[DFT (r2SCAN)] AlCoMn2 (F-43m), +1.5% biaxial (110) strain at constant perpendicular cell length: mean nearest-neighbour distance = 2.567 angstrom, shortest Al–neighbor distance in the first coordination shell = 2.565 angstrom, first-shell Al bond distance (max.) = 2.601 angstrom